{"compound": "gaseous OsCl4⁻", "system": "quartet, anion of: osmium tetrachloride", "method": "ωB97X-D3(BJ)", "zero-point energy [eV]": 0.127, "lowest harmonic wavenumber [cm-1]": 50, "highest harmonic wavenumber [cm-1]": 371}
{"compound": "HfCl4 adsorbed on α-cristobalite SiO2(101) with 4.9 F per nm²", "system": "coverage 0.61 per nm², intact", "method": "r2SCAN+rVV10", "remark": "not checked against measurements", "adsorption energy (negative if bound) [eV]": -0.45}
{"compound": "an O vacancy with added F near the interface of HfO2/SiO2 on Si0.75Ge0.25(001) strained to Si", "system": "0.1 Å into the amorphous SiO2 from interface 1, the upper (001) face of Si0.75Ge0.25 against SiO2", "method": "r²SCAN", "remark": "one site in one model; not checked against measurements", "binding energy (positive if bound) relative to interstitial F 6.5 Å into the Si0.75Ge0.25 (Fermi level at the VBM of Si0.75Ge0.25) [eV]": 1.39, "binding energy (positive if bound) relative to interstitial F 6.5 Å into the Si0.75Ge0.25 (Fermi level at mid-gap of Si0.75Ge0.25) [eV]": 1.40, "binding energy (positive if bound) relative to interstitial F 6.5 Å into the Si0.75Ge0.25 (Fermi level at the CBM of Si0.75Ge0.25) [eV]": 1.62}
{"compound": "protolytic elimination of HF from RhF6 + HI to form RhF5I in the gas phase", "method": "transition-state theory with Eckart tunneling on ωB97M-V//ωB97X-D3(BJ)", "remark": "this method missed its lab check on rates; in ωB97M-V at 300 °C it's limited by collisions, so only an upper bound; needs a change of spin, so may be far slower; overstated, as the saddle lies below the reactants; a path in another spin may be far faster", "log10 of the reaction probability per collision (100 °C, quartet path, high-pressure limit)": 0.0, "log10 of the reaction probability per collision (200 °C, quartet path, high-pressure limit)": 0.0, "log10 of the reaction probability per collision (300 °C, quartet path, high-pressure limit)": 0.0, "log10 of the reaction probability per collision (400 °C, quartet path, high-pressure limit)": 0.0}
{"compound": "interstitial oxygen in amorphous indium zinc oxide (In:Zn = 1:3)", "system": "at a site where it rests at charge 0 as a peroxide ion, with O bonded to Zn at 1.94 Å, Zn at 2.08 Å, Zn at 2.15 Å, and O bonded to Zn at 1.99 Å, Zn at 2.14 Å, Zn at 2.29 Å", "method": "r²SCAN", "remark": "a learned potential made the glass; not checked against measurements, and a related check on crystals missed; the RPA puts such levels lower in energy; one site in one model; includes a lasting rearrangement of the glass", "transition level below conduction band (0/-2) [eV]": 0.38}
{"compound": "clean Ru(0001) surface", "system": "reaction HfCp2Cl2 → C10H9Cl2Hf* + H* (by C-H scission; HfCp2Cl2 = dichlorobis(cyclopentadienyl)hafnium), simulation cell cross-section 1.01 nm²", "method": "rev-vdW-DF2//r2SCAN+rVV10", "remark": "not checked against measurements; other bonds change too", "reaction energy (from the separated reactants to the adsorbed products, with the surface annealed) [eV]": -2.07}
{"compound": "β-N4Si3", "system": "pair made of C at the N position and the O interstitial, charge +2, spin 1/2, on the N site with 3 Si at a mean 1.73 Å, about C1 symmetry, nucleus: Si with 4 N at 1.70 to 1.92 Å, 2.75 Å from the atom with the most spin", "method": "HSE06", "net spin on the atom (in its Voronoi cell) [electrons]": 0.024, "net s spin on the atom (in its PAW sphere) [electrons]": 0.006, "net p spin on the atom (in its PAW sphere) [electrons]": 0.009, "net d spin on the atom (in its PAW sphere) [electrons]": 0.004}
{"compound": "cubic Y2O3", "space_group": "Ia-3", "system": "Be on Y's site, on the 8a site with 6 O neighbours at a mean 2.28 Å", "method": "r²SCAN", "remark": "this charge state isn't settled", "distance from the Be atom to its nearest neighbour, O (charge -1) [Å]": 1.60, "displacement of the Be atom from the lattice site (charge -1) [Å]": 1.05}
{"compound": "wurtzite-type AlN with indium substituted on 8.33% of the cation sites", "system": "(0001) film biaxially strained by -2%, one Al44In4N48 SQS, P reversal in 48 f.u., lowest path found, path unconstrained", "method": "r²SCAN", "remark": "not checked against measurements", "switching barrier [meV per formula unit]": 95.7}
{"compound": "gas-phase reaction SiH(NMe2)3 → Si(NMe2)3 + H", "method": "a collision-limit estimate on PBE0-D3(BJ)", "remark": "not checked against measurements", "log10 of an upper bound on the high-pressure rate constant in s⁻¹ (200 °C)": -23.8, "log10 of an upper bound on the high-pressure rate constant in s⁻¹ (300 °C)": -16.6, "log10 of an upper bound on the high-pressure rate constant in s⁻¹ (400 °C)": -11.6}
{"compound": "isolated neutral Be–Si diatomic system", "system": "lowest-energy electronic solution found, vs. two non-interacting atoms", "method": "scalar-relativistic Hartree-Fock", "remark": "not checked against measurements", "interaction energy (0.05 Å apart) [eV]": 11515.6, "interaction energy (0.07 Å apart) [eV]": 7367.4, "interaction energy (0.1 Å apart) [eV]": 4398.4, "interaction energy (0.125 Å apart) [eV]": 3094.4, "interaction energy (0.15 Å apart) [eV]": 2283.4, "interaction energy (0.2 Å apart) [eV]": 1384.1}
{"compound": "dissociation of adsorbed WOF4 into WOF3* and F* on Si-terminated t-WSi2(112) (tetragonal)", "method": "harmonic transition-state theory on RPBE//rev-vdW-DF2", "remark": "the saddle is mainly another motion than the bond's breaking", "log10 of the forward rate constant in s⁻¹ (200 °C)": 7.6, "log10 of the forward rate constant in s⁻¹ (300 °C)": 8.4, "log10 of the forward rate constant in s⁻¹ (400 °C)": 9.0, "log10 of the backward rate constant in s⁻¹ (300 °C, per site at unit coverages)": -6.9, "log10 of the reaction probability per collision from the gas (300 °C)": -8.1}
{"compound": "clean Cu(110) surface", "system": "full inhibitor layer of aniline (bound by aniline → C6H6N* + ½ H2), in-plane cell area 1.08 nm², areal density of 3.7 molecules/nm²", "method": "r2SCAN+rVV10", "work function [eV]": 3.71}
{"compound": "(100) germanium with a 2×1 dimer reconstruction and every dimer atom singly H-terminated", "system": "etch step (*Ge)2GeF2 + F2(g) → (*Ge)GeF3 + *GeF (F2 breaking the Ge-Ge back bond; once the site has reacted with 1 HF), supercell cross-section 1.28 nm²", "method": "r2SCAN+rVV10", "change in the cell's outward dipole (after the step, with any gaseous product gone, from the surface before the step) [e Å]": -0.20}
{"compound": "a-InGaZnO (In:Ga:Zn = 5:1:6)", "system": "Zn atom (bonded to 5 O at 1.98 to 2.38 Å), melt-quench model no. 1, without defects", "method": "HSE06 on r2SCAN geometries", "remark": "such values missed their lab check; a learned potential made the glass", "quadrupole coupling C_Q of ⁶⁷Zn [MHz]": 18.8}
{"compound": "gaseous Te(OH)(OEt)", "system": "name: ethoxo(hydroxo)tellurium", "method": "binary-encounter-Bethe (BEB) theory on Hartree-Fock orbitals with an ωB97M-V threshold", "remark": "not checked against measurements", "electron-impact ionization rate coefficient (Maxwellian electrons, kT = 2 eV) [m³/s]": 5.5e-16, "electron-impact ionization rate coefficient (Maxwellian electrons, kT = 3 eV) [m³/s]": 3.4e-15, "electron-impact ionization rate coefficient (Maxwellian electrons, kT = 5 eV) [m³/s]": 1.9e-14, "electron-impact ionization rate coefficient (Maxwellian electrons, kT = 10 eV) [m³/s]": 9.1e-14}
{"compound": "H2S adsorbed on bare bixbyite In2O3(111)", "system": "coverage 0.56 per nm², intact", "method": "r2SCAN+rVV10", "remark": "at best metastable, as a reacted form is lower in r2SCAN+rVV10", "deformation energy of the surface [eV]": 0.06, "deformation energy of the adsorbate [eV]": 0.00, "interaction energy of the deformed adsorbate and surface [eV]": -0.77, "nonlocal dispersion term of the adsorption energy [eV]": -0.16, "zero-point energy change on adsorption [eV]": 0.06, "highest harmonic wavenumber of the adsorbate [cm-1]": 2619}
{"compound": "clean Mo(110) surface", "system": "reaction Mo(CO)6 → Mo(CO)5* + CO* at a full inhibitor layer of 1-octanethiol (bound by OctSH → C8H17S* + ½ H2; 5.9 per nm²), supercell area 1.54 nm², p_gas = 10 Pa", "method": "transition-state theory on r2SCAN+rVV10", "remark": "not checked against measurements; from a constrained structure, not a true saddle; the inhibitors move aside, over an unknown barrier; the top may be a constrained point on the way into the layer; with estimated vibrations", "log10 of the prefactor of the reaction from the adsorbed state in s⁻¹ (250 °C)": 12.1, "log10 of the rate constant of the reaction from the adsorbed state in s⁻¹ (250 °C)": -49.1}
{"compound": "the reaction Hf(NH2)Cl4* → HfCl4* + NH2* on Hf/N-terminated HfN(100)", "method": "harmonic transition-state theory on optB88-vdW//rev-vdW-DF2", "remark": "the same calculation in rev-vdW-DF2 missed its lab check on barriers; the program warned about an electronic state", "log10 of the forward rate constant in s⁻¹ (200 °C)": 1.4, "log10 of the forward rate constant in s⁻¹ (300 °C)": 3.4, "log10 of the forward rate constant in s⁻¹ (400 °C)": 4.8, "log10 of the backward rate constant in s⁻¹ (300 °C, per site at unit coverages)": 5.5}
{"compound": "Mo(NH2)I4* → Mo(NH2)I3* + I* on the Mo/N-terminated β-Mo2N(001) surface", "method": "harmonic transition-state theory on RPBE//rev-vdW-DF2", "remark": "no saddle, as the path falls straight to the products", "log10 of the forward rate constant in s⁻¹ (200 °C)": 13.0, "log10 of the forward rate constant in s⁻¹ (300 °C)": 13.1, "log10 of the forward rate constant in s⁻¹ (400 °C)": 13.1}
{"compound": "ZrN", "space_group": "Fm-3m", "system": "C migration by the interstitial mechanism, at rest C takes a site of N and pushes that atom out", "method": "r2SCAN+rVV10 + harmonic transition-state theory on rescaled r2SCAN geometries and vibrations", "remark": "not checked against measurements; most of the impurity would be trapped at vacancies, so a measured diffusivity would be lower", "log10 of the diffusivity in m²/s (100 °C)": -36.6, "log10 of the diffusivity in m²/s (400 °C)": -23.3, "log10 of the diffusivity in m²/s (800 °C)": -17.2, "activation energy of diffusion (Arrhenius slope at 400 °C) [eV]": 2.21, "log10 of the diffusion prefactor D0 in m²/s (400 °C)": -6.8}
{"compound": "gaseous GaH(OEt)⁻", "system": "singlet, anion of: ethoxohydridogallium", "method": "ωB97X-D3(BJ)", "zero-point energy [eV]": 2.013}
{"compound": "amorphous In-Ga oxide (In:Ga = 1:2)", "system": "Ga atom (bonded to 5 O; to 6 O without the defect; 2.34 Å from the defect) at an O vacancy (charge 0; the missing O was bonded to 1 In and 3 Ga; nearest metals In at 1.8 Å, Ga at 1.9 Å, Ga at 2.3 Å, Ga at 2.3 Å and Ga at 3.2 Å)", "method": "r²SCAN", "remark": "not checked against measurements; a learned potential made the glass; with the core hole its sign may differ", "initial-state Ga 1s binding-energy shift (relative to its element's mean in the defect-free film) [eV]": 0.22, "initial-state Ga 1s binding-energy shift (relative to the same atom without the defect) [eV]": 0.16}
{"compound": "wurtzite OZn", "system": "Sb at the Zn position, most stable geometry for each charge state", "method": "DD-r2SCAN", "remark": "not checked against measurements", "lowest principal value of the elastic dipole (positive if it expands the crystal) (charge +3, Fermi level at the valence band top) [eV]": 13.3, "middle principal value of the elastic dipole (positive if it expands the crystal) (charge +3, Fermi level at the valence band top) [eV]": 21.5, "highest principal value of the elastic dipole (positive if it expands the crystal) (charge +3, Fermi level at the valence band top) [eV]": 21.5}